Calculated properties

1. fluorine-terminated m-HfO2(001) with a bridging F density of 7.6 nm⁻², O atom (bonded to Ru, and to Hf of the surface) of intact adsorbed RuO4, adsorption density 0.95 nm⁻²: r2SCAN on r2SCAN+rVV10 geometries (remark: one of several forms of this termination; the surface is metastable, as it has a lower form; less sure, as electrons probably drifted into a level that the hole pulls down) Bader charge of O (with the core hole, counting its charge) -0.52 e, adsorbate's gain of Bader electrons with the core hole (which overstates the charge transfer) 0.40
2. perovskite SrTiO3 with 2 Er for Ti and 1 O vacancy in 8 formula units, lowest arrangement found, stress-free, space group P1, pseudocubic axes a ≤ b ≤ c, single domain at 0 K and fixed strain: DFT-PBEsol (remark: the same calculation in r2SCAN+rVV10 missed its lab check; the cell is polar, so this may be a frozen ferroelectric's response; omits the quantum motion that keeps real SrTiO3 non-polar) lowest principal static permittivity 26.8, middle principal static permittivity 32.8, highest principal static permittivity 39.3
3. Al(CH3)3 on the Al-terminated RuAl(100) surface with a precoverage of 3.1 Cp per nm², A = 1.61 nm²: rev-vdW-DF2 (remark: this method missed its lab check on clean surfaces; the clean surface's cell may differ in width; it binds differently on the clean surface) change in adsorption energy from the clean surface (positive if weaker) 0.83 eV
4. YAG (Al5O12Y3) (Ia-3d, no. 230), iridium replacing aluminum, at the 16a Wyckoff position, CN = 6 (O), d_avg = 1.92 Å, growth conditions most favourable for incorporation, Δμ(Ir) = 0 eV, Δμ(Al) = -6.28 eV, zero = pure element: r2SCAN with HSE06 band edges (remark: an unsure finite-size correction; not checked against measurements) formation energy with Fermi level at valence band top (charge +3) -3.89 eV, formation energy with Fermi level at valence band top (charge -3) 18.55 eV, formation energy with Fermi level at valence band top (charge -4) 24.35 eV
5. MoHCp2Cl adsorbed on Mo(110): rev-vdW-DF2 (remark: an adsorbate's ring lies on the surface, and has nearly left its metal; some starts fell apart, so it may be short-lived) Mo-Cl bond length within the adsorbate 2.46 Å, Mo-H bond length within the adsorbate 1.86 Å
6. aqueous cleavage of the Sn-O bond of Sn(OH)3-OIn(OH)2(H2O) (a cluster model of an oxide of In, Ga, Zn or Sn, such as IGZO or ITO) by HF with H3O⁺, 1 M pre-complexed etchant, +3 explicit H2O, new metal-ligand bond forms first: r2SCAN-D4/SMD//B3LYP-D4 (remark: this method missed its lab check; includes the metal's uptake of water; the metal may hold too few waters; forms with a further bridge, which can be much lower, were left out) Gibbs energy of the first intermediate relative to the separated reactants (with the bond whole and a new group other than water on the metal, 25 °C) -186.3 kJ/mol, Gibbs energy of the second intermediate relative to the separated reactants (with the bond whole and a new group other than water on the metal, 25 °C) -137.3 kJ/mol, Gibbs energy of the third transition state relative to the separated reactants (Sn-O breaks, 25 °C) -132.2 kJ/mol, Gibbs energy of the product complex relative to the separated reactants (25 °C) -162.4 kJ/mol
7. 4H-CSi, hydrogen–gallium complex (H_i–Ga_Si), most favourable atomic arrangement for each defect charge: DFT-r2SCAN (remark: not checked against measurements) lowest principal value of the elastic dipole (positive if it expands the crystal) (charge 0) 6.8 eV, middle principal value of the elastic dipole (positive if it expands the crystal) (charge 0) 11.2 eV, highest principal value of the elastic dipole (positive if it expands the crystal) (charge 0) 14.5 eV
8. amorphous oxide with a metal composition of In:Ga:Zn = 5:1:6, H atom (of a hydroxyl; nearest O at 0.968 and 2.08 Å; its O has Zn at 2.11 Å (which has 5 O), In at 2.15 Å (5 O)) at interstitial H (charge -1; as a hydroxyl; nearest metals In at 2.7 Å, Zn at 2.7 Å, Ga at 2.8 Å, Zn at 2.8 Å and Zn at 3.3 Å): LAK on r2SCAN geometries (remark: such values missed their lab check, which had only other elements; a learned potential made the glass; it may ionize in a larger cell; metals trap two of the electrons, and in HSE06 such forms are almost never as stable as charge +1) quadrupole coupling C_Q of ²H 0.287 MHz, field-gradient asymmetry η 0.02
9. (0001)-oriented β-Si3N4 with 6.0 NH2 and 6.0 NH surface species per nm², band of the Si-N stretch of NH2 bonded to Si (mixed with the motion of the slab's own bonds; 5 modes per cell) at the reacting site before the step Mo(CO)6 → Mo(CO)5* + CO, simulation cell of 1.5 nm²: r2SCAN+rVV10 (remark: such values missed their lab check in r2SCAN+rVV10) harmonic wavenumber of the band's lowest mode 825 cm-1, harmonic wavenumber of the band's highest mode 848 cm-1, harmonic wavenumber (as seen by a field normal to the surface) 847 cm-1, harmonic wavenumber (as seen by a field parallel to the surface) 833 cm-1
10. O-site N in amorphous In-Ga mixed oxide ([In]:[Ga] = 1:5), O position with first-shell Ga at 1.84, 1.85, 2.14 Å in the undefected host, EF at the CB minimum, (1/2)N2 and (1/2)O2 as energy references: DFT-HSE06 (remark: a learned potential made the glass; not checked against measurements, and a related check on crystals missed; a single hole may be bound too weakly; one site in one model) formation energy (charge 0) 4.38 eV
11. bare Ge(100), with buckled dimers (p(2×2)), N atom (bonded to 2 C and Zr; one of 2 alike) of intact adsorbed Zr(NMe2)4, coverage 0.78 per nm²: r2SCAN ΔSCF on r2SCAN+rVV10 geometries (remark: not checked against measurements) core-level N 1s binding-energy shift (relative to N bonded to 2 C and Zr in gaseous Zr(NMe2)4) 0.16 eV, initial-state part of the N 1s shift (relative to N bonded to 2 C and Zr in gaseous Zr(NMe2)4) 1.78 eV, final-state (screening) part of the N 1s shift (relative to N bonded to 2 C and Zr in gaseous Zr(NMe2)4) -1.62 eV
12. bare NiAl(110) surface, ordered monolayer of the amine C18H39N (R-NH2 → RNH2*, R = octadecyl): BEEF-vdW on rev-vdW-DF2 geometries (remark: this kind of calculation missed its lab check) packing density with the lowest energy per molecule (out of 3.46 and 4.33) 3.46 molecules/nm²
13. CW2 (P-31m, no. 162), Ta solute, Δμi ≤ 0 and vacancy E_f ≥ 0 as the only bounds on the rich limits, no limits from other compounds: RPBE on r2SCAN geometries (remark: not checked against measurements) equilibrium activation energy of diffusion as an interstitial, from its most stable site (W-rich) 8.18 eV, equilibrium activation energy of diffusion as an interstitial, from its most stable site (C-rich) 8.24 eV
14. H/Si(110) at a coverage of one H on every top-layer Si atom, etch step F2(g) → F (on the site's neighbour Si) + F (on the site's own Si), with the surface's Si-Si parted (the first reaction of F2 near the Si-Si back bond of (*Si)(*SiH)SiF2; once the site has reacted with 1 HF), in-plane cell area of 1.25 nm²: r2SCAN+rVV10 (remark: the saddle may be that of another motion) change in the cell's outward dipole (at the transition state, from the surface before the step) -0.01 e Å, Hirshfeld charge of the reacting Si atom (at the transition state) 0.29 e
15. gaseous Rh(acac)(CO), name: (acetylacetonato)(carbonyl)rhodium: binary-encounter-Bethe (BEB) theory on G0W0 levels//ωB97X-D3(BJ) (remark: not checked against measurements) electron-impact ionization rate coefficient (Maxwellian electrons, kT = 2 eV) 1.2e-15 m³/s, electron-impact ionization rate coefficient (Maxwellian electrons, kT = 3 eV) 7.4e-15 m³/s, electron-impact ionization rate coefficient (Maxwellian electrons, kT = 5 eV) 4e-14 m³/s, electron-impact ionization rate coefficient (Maxwellian electrons, kT = 10 eV) 1.9e-13 m³/s
16. amorphous Ga-Zn mixed oxide with a molar Ga-to-Zn ratio of 2:1, O atom (bonded to 3 Ga; 2.75 Å from the defect) at an O vacancy holding one H (charge -1; as H on metal; the missing O was bonded to 3 Ga; nearest metals Ga at 1.7 Å, Ga at 1.8 Å, Ga at 2.2 Å, Zn at 2.9 Å and Ga at 3.1 Å): DFT-r2SCAN (remark: not checked against measurements; a learned potential made the glass; metals trap two of the electrons; without the cell's charged background, about 0.2 eV higher per unit of positive charge; with the core hole its sign may differ) initial-state O 1s binding-energy shift (relative to its element's mean in the defect-free film) 0.29 eV, initial-state O 1s binding-energy shift (relative to the same atom without the defect) -0.39 eV
17. the transition state of the gas-phase ligand exchange VOCl3 + SiH(CH3)3 → VH(O)Cl2 + SiCl(CH3)3, singlet path: ωB97X-D3(BJ) V-Cl distance (breaking bond) 2.33 Å, V-Cl Mayer bond order (breaking bond) 0.72, Si-H distance (breaking bond) 1.73 Å, Si-H Mayer bond order (breaking bond) 0.31, V-H distance (forming bond) 1.65 Å, V-H Mayer bond order (forming bond) 0.59
18. one carbon atom introduced into the amorphous Ta50N32O18 structure, single cell, highest saddle along the lowest-barrier percolating path, neighbours Ta at 2.02, 2.03, 2.16, 2.20 Å, no ZPE: RPBE on rescaled r2SCAN geometries (remark: not checked against measurements; a cell of the glass isn't fully settled; the settled glass's own saddles weren't calculated, which makes the barrier unsure; for H in metallic glasses such barriers are mostly above the measured ones; a learned potential made the glass) activation energy of permeation (per atom, from diamond) 1.98 eV
19. bare Rh(111), O atom (bonded to C and Ti) of intact adsorbed Ti(OMe)4, coverage 1.01 per nm²: r2SCAN on r2SCAN+rVV10 geometries Bader charge of O (ground state) -1.14 e, Bader charge of O (with the core hole, counting its charge) -0.69 e, adsorbate's gain of Bader electrons with the core hole (which overstates the charge transfer) 0.65
20. Lu-doped polar orthorhombic Hf0.5Zr0.5O2 (Pca2₁) with Lu on 6.25% of cation sites and charge-compensating vacancies on 1.56% of O sites, ε = 0% (biaxial), (001) film, Hf15Zr15Lu2O63 SQS supercell, uniform P reversal along the tetragonal-mediated path: HSE06 on r2SCAN+rVV10 geometries calculated band gap (at the transition state) 5.42 eV
21. bare InP(110) surface, Si atom (bonded to N and 3 C; one of 2 alike) of intact adsorbed SiMe3(NHSiMe3), adsorption density 0.68 nm⁻²: r2SCAN+rVV10 bond length Si-N 1.81 Å, shortest bond length Si-C 1.86 Å, longest bond length Si-C 1.88 Å, height above the adsorbate-free surface's top heavy atom 2.7 Å
22. protonolysis reaction W(OH)Cl4(g) + H2O(g) → W(OH)2Cl3(g) + HCl(g): r2SCAN-D4//ωB97X-D3(BJ) (remark: the same calculation in ωB97M-V missed its lab check on transition metals' reaction enthalpies; strong spin-orbit coupling is left out) reaction enthalpy at 298 K -7.3 kJ/mol
23. GaInO4Zn (P2/m, no. 10), oxygen-site vacancy, Ga and Zn ordered in rows, charge +1, spin 1/2, on the O site with 3 In and 1 Zn at a mean 2.12 Å, about Cs symmetry, nucleus: In with 5 O at 2.12 to 2.22 Å, 3.42 Å from the atom with the most spin, mean of 2 alike: DFT-HSE06 (remark: this charge is never the stable one; the isotropic part lacks core polarization) isotropic ¹¹⁵In hyperfine coupling a 809 MHz, axial ¹¹⁵In hyperfine coupling b (A∥ = a + 2b) 25.3 MHz
24. amorphous oxide with a metal composition of In:Ga:Zn = 1:4:1, O atom (bonded to 1 In and 2 Ga; 3.85 Å from the defect) at an O vacancy (charge +2; the missing O was bonded to 2 Ga and 1 Zn; nearest metals Ga at 2.3 Å, Zn at 2.4 Å, Ga at 2.6 Å, Ga at 3.5 Å and Ga at 3.6 Å): HSE06 on r2SCAN geometries (remark: such values missed their lab check; a learned potential made the glass) quadrupole coupling C_Q of ¹⁷O 6.29 MHz
25. rutile O2Ti, palladium replacing titanium, charge +1, spin 1/2, about C1 symmetry, nucleus: Ti with 6 O at 1.82 to 2.19 Å, 2.19 Å from the atom with the most spin: DD-PBE0 on HSE06 geometries (remark: a lower, rearranged state exists) net spin on the atom (in its Voronoi cell) -0.016 electrons
26. hydroxylated α-cristobalite SiO2(101) surface (4.9 ≡Si–OH per nm²) with HCl added at 2.5 per nm², one impact of a neutral 25 eV Ar atom, incident along the normal, on a line that passes 1.64 Å from O 0.3 Å below the top and 1.97 Å from H at the top, slab at 0 K, depths below the host's highest atom, negative above it: r2SCAN molecular dynamics (remark: one trajectory, not a mean) distance from the projectile to its nearest atom (at 427.7 fs) 3.21 Å
27. bare GaN(10-10) surface, ordered monolayer of the thiol C11H22S (R-SH → RS* + H*, R = undec-10-enyl, H* on a surface anion), grafting density 2.43 molecules/nm², 2 per simulation cell: r2SCAN+rVV10 on rev-vdW-DF2 geometries (remark: this kind of calculation missed its lab check; such changes were mostly too negative) change in work function on coating (the step in the vacuum level, with no band bending) -0.66 eV
28. reaction Ti(CH3)2Cp2* → Ti(CH3)Cp2* + CH3* on Si-terminated C54-TiSi2(111) precovered with 13.2 H per nm², A = 1.82 nm²: optB88-vdW//rev-vdW-DF2 (remark: the same calculation in rev-vdW-DF2 missed its lab check on clean surfaces' barriers; the layer has a lower arrangement that the search missed; the surface itself rearranges; counts from the reactant's rearranged layer; the top may be too high, as its layer is in a higher form than the reactant's; the search may have missed a lower arrangement of the layer; may include a further rebuilding of the surface; only an estimate, as no saddle converged) energy of the transition state less that on the clean surface, both relative to the gas 0.75 eV
29. Cu at the Rh(111)/β-Si3N4(0001) coincidence interface, 1 solute per 1.56 nm², 25:3 surface unit cell match, twist angle 30°, Si3N4 strain 2% and 2%: RPBE (remark: the same calculation in r2SCAN missed its lab check; an idealized interface, with no sites tried inside the Si3N4; the fracture surfaces are metastable; includes a transfer of charge that parted faces wouldn't have) Rice-Wang change in the work of separation per solute atom (negative if embrittling) (solute on the Si3N4 fracture surface) 0.83 eV
30. bare Cu2O(111), surface Cu atom (bonded to 2 O, and to Si of the adsorbate; 0.3 Å below the adsorbate-free surface's top heavy atom) beside reacted Si2H6 (split into SiH3 (on Cu and O) and SiH3 (on Cu)), coverage 0.81 per nm²: HSE06 ΔSCF on r2SCAN+rVV10 geometries (remark: its lab check passed, but had no case like this; another termination may be more stable; the surface is metastable, as it has a lower form; includes a rearrangement of the slab; its calibration, in a metal, may not carry over; other products may be lower; less sure for a transition metal in a compound) core-level Cu 2p3/2 binding energy (from the vacuum level of the adsorbate-free surface, calibrated to one measured line) 937.83 eV
31. non-crystalline CaMgSi2O6, reaction Si-O + NH3 → Si-NH2 + H-O of one molecule with one Si-O bond, at one 1.62 Å bond picked for a low transition state, with the attacked Si bonded to 4 O, and the leaving O to 1 Si, 2 Mg and 1 Ca at angles of 77°, 96° and 147° to the bond: rev-vdW-DF2 on r2SCAN+rVV10 geometries (remark: not checked against measurements; a learned potential made the glass; other bonds change too; the search is unsure in glasses with a metal) energy of the molecule beside the bond before it reacts (relative to the free gas and the empty glass) -0.27 eV
32. amorphous In-Ga-Zn oxide (In:Ga:Zn = 2:3:1), O atom (bonded to 1 In and 2 Ga; 3.79 Å from the defect) at interstitial H (charge +1; as a hydroxyl; nearest metals Ga at 2.3 Å, Ga at 2.5 Å, Ga at 2.5 Å, Ga at 2.9 Å and Zn at 3.0 Å): HSE06 on r2SCAN geometries (remark: such values missed their lab check; a learned potential made the glass; includes a lasting rearrangement of the glass) quadrupole coupling C_Q of ¹⁷O 5.01 MHz